| crystal | space group | case | theory | remark | result |
|---|---|---|---|---|---|
| corundum-type Mg4Ta2O9 | - | (0001) surface | r2SCAN meta-GGA | - | IP 5.7 eV |
| Ti15ReSi16 | No. 8 | - | r2SCAN meta-GGA | - | theoretical E_gap 0.0 eV |
| HgAs2O6 | P-31m | (10-12) surface | band alignment in G0W0 (on r2SCAN's bands) | - | E_vac − E_VBM at the G0W0 level 8.97 eV; G0W0 electron affinity of the most stable surface 5.85 eV |
| Nb5Ga2Sb | I4/mcm | - | RPBE | - | oxygen adsorption energy calculated with the RPBE functional -2.597 eV |
| Al2Te5 | No. 12 | - | r2SCAN+rVV10 | - | crystallographic density Dx 5.03 g cm⁻³; energy above the lowest-energy combination of other phases -9 meV per atom; atomization energy per atom 3.22 eV/atom |
| strontium arsenate | No. 166 | (0001) surface | r2SCAN meta-GGA | - | surface energy per unit area 0.7 J/m² |
| Ni3Sn | No. 194 | (10-10) surface | RPBE | - | ΔE_COOH* (RPBE) -0.39 eV; ΔE_HCOO* (RPBE) -0.94 eV; ΔE_COOH* − ΔE_HCOO* calculated with RPBE 0.554 eV |
| Hf2Se3S3 | No. 6 | (001) surface | r2SCAN+rVV10 | from the mean of two unlike faces | electron affinity (semilocal DFT) 4.63 eV; depth of the valence band maximum below the vacuum level in semilocal DFT 5.50 eV |